Calculated properties

wurtzite GaN (P63mc), B on Ga's site next to a vacancy of N, charge +3; DFT-r2SCAN (remark: such values missed their lab check, which had only other elements); initial-state shift in Ga 2p core-electron binding energy (ΔCEBE) from its perfect-crystal value, for a single atom 2.9 Å from the defect center 1.43 eV; initial-state Ga 2p BE shift vs. the perfect crystal (avg. of 2 atoms, 3.0 Å from defect center) 2.01 eV; initial-state shift in Ga 2p core-electron binding energy (ΔCEBE) from its perfect-crystal value, for a single atom 3.1 Å from the defect center 1.90 eV; initial-state ΔEB(Ga 2p) w.r.t. perfect crystal (avg. of 2 atoms at r = 3.2 Å from defect center, lower-valued of 2 site types at this r) 1.12 eV; average initial-state Ga 2p core-level shift (CLS, binding-energy scale) from pristine bulk for 2 atoms in the shell 3.2 Å from the defect center, higher in value of the shell's 2 environments 1.17 eV; initial-state Ga 2p BE shift vs. the perfect crystal (avg. of 2 atoms, 3.6 Å from defect center) 1.00 eV
beta-gallium oxide, point defect P_Ga, q = +2, 4-fold coordinated Ga site, host Ga–O bond lengths 1.84–1.87 Å; DFT-r2SCAN (remark: such values missed their lab check, which had only other elements); initial-state Ga 2p BE shift vs. the perfect crystal (avg. of 2 atoms, 3.0 Å from defect center) 1.03 eV; Ga 2p binding energy shift from the defect-free crystal in the initial-state approximation, for one atom 3.3 Å from the defect centre (lower value of 2 site types at this distance) 0.69 eV; initial-state chemical shift of the gallium 2p binding energy, referenced to the perfect lattice, for the atom with the higher value of 2 distinct kinds lying 3.3 Å from the centre of the defect 0.86 eV; initial-state Ga 2p BE shift vs. the perfect crystal (avg. of 3 atoms, 3.4 Å from defect center) 0.87 eV; initial-state shift in Ga 2p core-electron binding energy (ΔCEBE) from its perfect-crystal value, for a single atom 3.6 Å from the defect center 0.79 eV
IGZO (P2/m, no. 10), Si_Ga-V_Zn, row-ordered Ga/Zn, charge state -1; DFT-r2SCAN (remark: such values missed their lab check, which had only other elements); initial-state shift in Ga 2p core-electron binding energy (ΔCEBE) from its perfect-crystal value, for a single atom 2.8 Å from the defect center -0.21 eV; Zn 2p binding energy shift from the defect-free crystal in the initial-state approximation, for one atom 2.8 Å from the defect centre (lower value of 2 site types at this distance) -0.52 eV; initial-state chemical shift of the zinc 2p binding energy, referenced to the perfect lattice, for the atom with the higher value of 2 distinct kinds lying 2.8 Å from the centre of the defect -0.22 eV; initial-state shift in Ga 2p core-electron binding energy (ΔCEBE) from its perfect-crystal value, for a single atom 3.6 Å from the defect center -0.66 eV; initial-state shift in Ga 2p core-electron binding energy (ΔCEBE) from its perfect-crystal value, for a single atom 4.3 Å from the defect center -0.71 eV; initial-state shift in Zn 2p core-electron binding energy (ΔCEBE) from its perfect-crystal value, for a single atom 4.3 Å from the defect center -0.02 eV
ZB gallium arsenide, Si_Ga-V_Ga, defect charge of -2; DFT-r2SCAN (remark: such values missed their lab check, which had only other elements; one k-point can split like atoms by about 0.3 eV); initial-state Ga 2p BE shift vs. the perfect crystal (avg. of 2 atoms, 3.3 Å from defect center) -0.45 eV; initial-state Ga 2p BE shift vs. the perfect crystal (avg. of 2 atoms, 3.4 Å from defect center) -0.49 eV; initial-state shift in Ga 2p core-electron binding energy (ΔCEBE) from its perfect-crystal value, for a single atom 4.4 Å from the defect center -0.60 eV; initial-state Ga 2p BE shift vs. the perfect crystal (avg. of 4 atoms, 5.2 Å from defect center) -0.63 eV; initial-state shift in Ga 2p core-electron binding energy (ΔCEBE) from its perfect-crystal value, for a single atom 5.9 Å from the defect center -0.60 eV